Computed values

Formula	Symmetry	Case	measured	Functional	Remark	Result
MgRb2ClBr3	Immm	(100)-oriented surface, film 5.0 angstroms in thickness	-	r²SCAN+D3(BJ)	-	E_vac − E_VBM 6.05 eV
HfTa2Si2	P4/mbm	neutral Hf vacancy, 30-atom cell, from the pure elements	-	DFT-HSE06	doubtful: it includes the strain energy of another functional's geometry	ΔEf 3.82 eV
Mg2ZrTi	P4mm	-	-	PET-OMAD-S (machine-learned potential)	-	single-crystal elastic constant C11 113.2 GPa; single-crystal elastic constant C12 3.35 GPa; single-crystal elastic constant C13 41.59 GPa; single-crystal elastic constant C33 71.41 GPa; single-crystal elastic constant C44 46.57 GPa
Fe4LaSr3O12	Im-3m	neutral Sr vacancy (V(Sr)), 40-site supercell, all Δμ = 0 relative to the elemental phases	-	DFT-HSE06	doubtful: it includes the strain energy of another functional's geometry	ΔEf 8.50 eV
NiRhMo2	Pmmm	-	-	PET-OMat-S (machine-learned potential)	-	V/N 14.0 Å³/atom
c-Zr3N4	-	substitutional In impurity at the Zr site (In(Zr)), 1/12 substitution	undoped Zr3N4 (cubic Th3P4 type, I-43d): band gap 1.6 eV (direct; spectroscopy combined with theory, soft X-ray spectroscopy)	DFT-PBEsol	-	calculated widest DOS gap near the Fermi level EF 0.993 eV; calculated E_LUMO − E_HOMO 0.000 eV
Pd5Ag	P4/mmm	-	-	GAM	-	density of states within about 0.4 eV of the Fermi energy 1.508 states/eV per atom
MgSn2	P-62m	Au substituting for Mg, 1 in 12	-	DFT-HSE06	doubtful: it includes the strain energy of another functional's geometry	substitution energy E_sub -0.03 eV
CdMgTe2	P1	substitutional Ag impurity at the Cd site (Ag(Cd)) (site 1 of 2), 1/8 substitution	-	AM05	doubtful: it includes the strain energy of another functional's geometry	substitution energy E_sub 1.64 eV
ZnLiRbO2	C2/m	(100)-oriented surface, film 14.3 angstroms in thickness	-	MACE-MPA-0 (machine-learned potential)	-	γ_surf 0.53 J m-2
AuPt3Sr2As4	P-4m2	neutral Sr antisite on the Au site (Sr(Au)), 40-site supercell, all Δμ = 0 relative to the elemental phases	-	OFR2	doubtful: it includes the strain energy of another functional's geometry	ΔEf -0.55 eV
Fe3Al2Si	P63/mmc	(10-10) surface, 8.3 Å film	-	HISS	-	calculated band gap 0.00 eV
wurtzite ZnSe	-	substitutional Pd impurity at the Zn site (Pd(Zn)), 1/18 substitution	-	DFT-PBEsol	doubtful: the moment doesn't fit the electron count, so bands are partly filled on this k-mesh	net spin magnetisation per cell 1.852 μ_B; largest local magnetic moment (spin contribution) 0.667 μ_B
SnZrHf	P4/nmm	(100)-oriented surface, film 6.1 angstroms in thickness	-	DFT-PBEsol	-	work function Φ 3.85 eV
AlPd4Mg3	I4/mmm	neutral Pd vacancy (V(Pd)), simulation box of 32 atoms	-	BEEF-vdW	-	density of states within about 0.4 eV of the Fermi energy 0.383 states/eV per atom
USrO4	R-3m	(11-20)-oriented surface, film 7.8 angstroms in thickness	-	DFT-HSE06	-	conduction band minimum below the vacuum level 1.98 eV